Q: What does GAM give for a sheet of Sb4S2SeTe3 (Cm) (2 layers) (remark: doubtful)?
A: The electron affinity (EA) is 5.72 eV.

Q: What does rVV10 give for a nanosheet of monoclinic PtSSe (Cm, no. 8) (2 layers) (remark: doubtful)?
A: The electron affinity (EA) is 5.02 eV.

Q: What does LDA give for the (001) surface of Bi2O2Se (C2/c) (11.5 Å film)?
A: The electron affinity (EA) is 4.83 eV.

Q: What does PBEsol give for the (11-20) surface of IrF3 (R-3c) (9.9 Å film)?
A: The electron affinity (EA) is 6.45 eV.

Q: What does r²SCAN+D3(BJ) give for a sheet of Si2Te2I (P-1) (2 layers)?
A: The electron affinity (EA) is 3.43 eV.

Task: estimate the BLYP result for a (010)-oriented surface of monoclinic yttrium orthoniobate (YNbO4) (P2/c, no. 13) (10.8 Å film).
Answer: electron affinity (EA) 3.45 eV

Task: estimate the LDA result for a (010)-oriented surface of orthorhombic Al2InSb3 (Imm2, no. 44) (20.0 Å film).
Answer: electron affinity (EA) 4.10 eV

Task: estimate the r2SCAN result for a (110)-oriented surface of tetragonal PbZrO4 (I4_1md, no. 109) (4.9 Å film).
Answer: electron affinity (EA) 6.28 eV

Q: What does HSE06 give for a (100)-oriented surface of tetragonal AlBaSiF (P4/nmm, no. 129) (4.2 Å film)?
A: The electron affinity (EA) is 2.90 eV.

Task: estimate the HSEsol result for the (100) surface of Cs2UO4 (I4/mmm) (6.6 Å film).
Answer: electron affinity (EA) 1.53 eV

Q: What does MS2 give for the (100) surface of beta-PbO2 (P42/mnm) (12.5 Å film)?
A: The electron affinity (EA) is 7.42 eV.

Task: estimate the HSEsol result for a (11-20) film of ScCuO2 (about 10 Å thick, with Al for the outermost Sc).
Answer: electron affinity (EA) 2.46 eV

Q: What does r²SCAN+rVV10 give for the (110) surface of GaNbO4 (I41md) (4.6 Å film)?
A: The electron affinity (EA) is 4.26 eV.

Q: What does HLE17 give for a nanosheet of monoclinic PtSe2Br2 (C2/m, no. 12) (2 layers)?
A: The electron affinity (EA) is 7.01 eV.

Q: What does PBEsol give for a (010)-oriented surface of monoclinic Tl3Cs2Cl5 (C2/m, no. 12) (4.6 Å film)?
A: The electron affinity (EA) is 1.22 eV.

Q: What does r2SCAN give for a (100)-oriented surface of tetragonal ZnHgMg2Se4 (I-42m, no. 121) (11.9 Å film)?
A: The electron affinity (EA) is 4.24 eV.

Task: estimate the PBEsol result for a (001)-oriented surface of tetragonal potassium monouranate (K2UO4) (I4/mmm, no. 139) (13.2 Å film).
Answer: electron affinity (EA) 2.01 eV

Q: What does PBE0@PBE give for the (110) surface of Cs2PtF6 (Fm-3m) (6.3 Å film)?
A: The electron affinity (EA) is 2.75 eV.

Q: What does r2SCAN give for a (001)-oriented surface of cubic GaV4Se8 (10.0 Å film) (remark: doubtful: the cells may differ in a second way, such as a distortion that only some of them made, so their differences needn't come from the stated change)?
A: The electron affinity (EA) is 5.12 eV.

Task: estimate the r2SCAN result for a (101)-oriented surface of tetragonal Mn2GeSe4 (I-42m, no. 121) (10.1 Å film) (remark: not the ground state).
Answer: electron affinity (EA) 4.74 eV

Task: estimate the LDA result for the (010) surface of Cd5STe4 (Cm) (6.8 Å film).
Answer: electron affinity (EA) 4.14 eV

Task: estimate the r2SCAN result for a (100)-oriented surface of orthorhombic Rb4CsI5 (Immm, no. 71) (7.8 Å film).
Answer: electron affinity (EA) 1.39 eV

Q: What does HSE06 give for a (10-11)-oriented surface of trigonal tricalcium dinitride (Ca3N2) (P-3m1, no. 164) (14.8 Å film)?
A: The electron affinity (EA) is 1.24 eV.

Q: What does HSE06 give for a (110)-oriented surface of orthorhombic MnCuBaSe3 (Cmcm, no. 63) (3.8 Å film)?
A: The electron affinity (EA) is 4.51 eV.